DFT results

Q: What does DFT-r2SCAN give for Al₂CuNi₅ (I4/mmm)?
A: The nearest neighbours (Ni–Al) is 2.49 Å, the nearest neighbours (Ni–Cu) is 2.49 Å and the nearest neighbours (Ni–Ni) is 2.49 Å.

Q: What does DFT-r2SCAN give for GaMg₅Sn₆ (Cmmm)?
A: The nearest neighbours (Mg–Sn) is 3.14 Å and the nearest neighbours (Ga–Sn) is 3.17 Å.

Q: What does DFT-r2SCAN give for CaInMg₂ (F4̄3m)?
A: The nearest neighbours (Ca–In) is 3.18 Å, the nearest neighbours (Ca–Mg) is 3.18 Å and the nearest neighbours (Mg–Mg) is 3.18 Å.

Q: What does DFT-r2SCAN give for CoNi (P6̄m2)?
A: The nearest neighbours (Co–Co) is 2.46 Å and the nearest neighbours (Ni–Ni) is 2.46 Å.

Q: What does DFT-r2SCAN give for AlNiPd₂ (Fmmm)?
A: The nearest neighbours (Ni–Al) is 2.51 Å and the nearest neighbours (Pd–Al) is 2.60 Å.

Q: What does DFT-r2SCAN give for Ga₃Hf₄Ir (Pmm2)?
A: The nearest neighbours (Ga–Ga) is 2.51 Å, the nearest neighbours (Ir–Ga) is 2.62 Å, the nearest neighbours (Hf–Ir) is 2.66 Å and the nearest neighbours (Hf–Ga) is 2.74 Å.

Q: What does DFT-r2SCAN give for RbK2MnH6 (Fm-3m)?
A: The nearest neighbours (Mn–H) is 1.66 Å, the nearest neighbours (Rb–H) is 2.61 Å and the nearest neighbours (K–H) is 3.05 Å.

Task: estimate the DFT-r2SCAN result for CsO₆PuRu (P1̄).
Answer: nearest neighbours (Ru–O) 1.87 Å, nearest neighbours (Pu–O) 1.95 Å and nearest neighbours (Cs–O) 3.25 Å

Q: What does DFT-r2SCAN give for Ge₃Ta₃V₂ (P6₃/mcm)?
A: The nearest neighbours (V–V) is 2.53 Å, the nearest neighbours (V–Ge) is 2.60 Å and the nearest neighbours (Ta–Ge) is 2.63 Å.

Task: estimate the DFT-r2SCAN result for ScZnGe (Pnma).
Answer: nearest neighbours (Zn–Ge) 2.50 Å and nearest neighbours (Sc–Ge) 2.82 Å

Task: estimate the DFT-r2SCAN result for BaTi12Se16 (P-1).
Answer: nearest neighbours (Ti–Se) 2.55 Å and nearest neighbours (Ba–Se) 3.35 Å

Task: estimate the DFT-r2SCAN result for MgPt₂Sb₂Ti (I4̄2d).
Answer: nearest neighbours (Ti–Pt) 2.63 Å, nearest neighbours (Pt–Sb) 2.68 Å and nearest neighbours (Mg–Pt) 2.78 Å

Task: estimate the DFT-r2SCAN result for Au₆Pd₃Ti₂ (C2/m).
Answer: nearest neighbours (Ti–Pd) 2.75 Å, nearest neighbours (Ti–Au) 2.78 Å, nearest neighbours (Pd–Au) 2.79 Å and nearest neighbours (Au–Au) 2.80 Å

Q: What does DFT-r2SCAN give for Am₂B₃Na₃O₉ (Amm2)?
A: The nearest neighbours (B–O) is 1.37 Å, the nearest neighbours (Na–O) is 2.33 Å and the nearest neighbours (Am–O) is 2.40 Å.

Q: What does r2SCAN+rVV10 give for AgF2 (Pbcn)?
A: The nearest neighbours (Ag–F) is 2.08 Å.

Q: What does r2SCAN+rVV10 give for RaMn2As2 (I4/mmm)?
A: The nearest neighbours (Mn–As) is 2.55 Å and the nearest neighbours (Ra–As) is 3.55 Å.